At the DFT-r2SCAN level, tetragonal Sr2AlTaO6 (space group P4/mmm) shows a quadrupole coupling size (Al) of 1.79 MHz, a highest NQR line (Al) of 0.537 MHz, a field gradient Vzz (Ta) of -10.8 ×10²¹ V/m², a field gradient's asymmetry (Ta) of 0.00, a quadrupole coupling size (Ta) of 826 MHz and a highest NQR line (Ta) of 177 MHz.

According to DFT-r2SCAN, 3c-Fe7Se8 has a calculated least direct gap slope with log volume of 2.26 eV, a log moment slope with log volume of 0.35 and a hydrostatic bulk modulus of 66.7 GPa.

According to DFT-r2SCAN, rhombohedral Pd6PtSi (space group R-3) has a unscreened plasma energy of free electrons of 3.83 eV, a least unscreened plasma energy over polarisations of 3.70 eV, a plasmonic quality −ε1/ε2 at 633 nm of 0.44, a sunlight absorbed by an opaque piece of 36 %, a daylight through a 10 nm film of 27 % and a width of hyperbolic range of 0.00 eV.

According to DFT-r2SCAN, YRuSn2 (space group Cmcm) has a mean Bader basin volume (Y) of 16.3 Å³, a mean Bader basin volume (Ru) of 22.2 Å³ and a mean Bader basin volume (Sn) of 24.0 Å³.

According to r2SCAN+rVV10, monoclinic Zn(C2NF3)2(AsF6)2 (space group P21/c) has a shear modulus of 6.8 GPa, a Young's modulus of 17.9 GPa, a Poisson ratio of 0.32, a density of 2.98 g/cm³, a hydrostatic bulk modulus of 14.8 GPa and a universal anisotropy index of 4.7.

According to DFT-r2SCAN, melilite-type Eu2Be2SiO7 has a mean electron effective mass of 12.00 m_e.

According to DFT-r2SCAN, tetragonal SrVCoP2 (space group I-4m2) has a log moment slope with log volume of 1.39 and a hydrostatic bulk modulus of 79.5 GPa.

According to r2SCAN+rVV10, monoclinic RbGeSbTe3 (space group P21/m) has an energy above hull of 17 meV/atom, a cohesive energy of 2.96 eV/atom, a density of 5.10 g/cm³ and a formation energy with spin-orbit coupling of -0.415 eV/atom.

According to r2SCAN+rVV10, triclinic C12H10Cu3I3N6 (space group P-1) has an electrons per atom (filled shells, Cu 3d) of 9.8, a band centre from the valence band top (filled shells, Cu 3d) of -1.25 eV, an electrons per atom (filled shells, C 2p) of 2.4, a band centre from the valence band top (filled shells, C 2p) of -6.30 eV, an electrons per atom (filled shells, N 2p) of 3.2 and a band centre from the valence band top (filled shells, N 2p) of -6.25 eV.

According to r2SCAN+rVV10, C18H12MnNO7 (space group P-1) has a quadrupole coupling size (Mn) of 44.0 MHz and a highest NQR line (Mn) of 11.6 MHz.

At the r2SCAN+rVV10 level, Ni2CoSe6 (space group C2/m) shows a permittivity at 633 nm (ε1) of 1.0 and a permittivity at 633 nm (ε2) of 18.

At the r2SCAN+rVV10 level, cubic Fr2LiSbCl6 (space group Fm-3m) shows a highest NQR line (Cl) of 11.3 MHz.

At the DFT-HSE06 level, Mn3Fe(PO4)6 (space group R3) shows a sizes of the largest moments within atomic spheres (Fe) of 3.57 μB, a sizes of the largest moments within atomic spheres (Mn) of 2.63 μB and a sizes of the largest moments within atomic spheres (O) of 0.15 μB.

At the DFT-r2SCAN level, Mo2N3 (space group Cm) shows an interband ε2 (3 eV) of 15 and an interband ε2 (5 eV) of 13.

According to DFT-r2SCAN, hexagonal Co3Ru (space group P-6m2) has a states at the Fermi level of 0.63 per eV per atom.

According to r2SCAN+rVV10 shifted to the HSE06 gap, trigonal AlSiSe3 (space group P-31m) has a refractive index at 589 nm (across c) of 3.04 and a refractive index at 589 nm (along c) of 2.55.

According to DFT-r2SCAN, tetragonal Y5AlSe4 (space group I4/m) has a permittivity at 633 nm (ε1) of 0.62 and a permittivity at 633 nm (ε2) of 8.6.

At the r2SCAN+rVV10 level, orthorhombic Fr2B2S5 (space group Cmcm) shows a calculated band gap of 2.7 eV.

At the DFT-r2SCAN level, orthorhombic MgPd2Zn5 (space group Pbam) shows an electrons per atom (filled shells, Pd 4d) of 9.6, a band centre from the Fermi level (filled shells, Pd 4d) of -3.53 eV, an electrons per atom (filled shells, Zn 3d) of 10 and a band centre from the Fermi level (filled shells, Zn 3d) of -7.78 eV.

At the DFT-r2SCAN level, rhombohedral Au2ZnSb (space group R-3m) shows a reflectance (450 nm) of 78 %, a reflectance (550 nm) of 79 %, a reflectance (633 nm) of 78 % and a reflectance (650 nm) of 78 %.

At the DFT-r2SCAN level, tetragonal MgIn3Sn4 (space group P4/mmm) shows an absorption of a small sphere in water (400 to 700 nm) of 4.8 μm²/μm³ and an absorption of a small sphere in water (700 to 1350 nm) of 1.4 μm²/μm³.

According to DFT-HSE06, monoclinic Na3LiNiSeO6 (space group C2) has a calculated least direct gap of 3.49 eV.

At the DFT-r2SCAN level, orthorhombic Ni3VTe2Se2 (space group Cmm2) shows a states at the Fermi level of 0.52 per eV per atom.

At the DFT-r2SCAN level, double perovskite Sr2CuIrO6 shows a mean spins with what they induce (Cu) of 0.85 μB and a mean spins with what they induce (Ir) of 2.73 μB.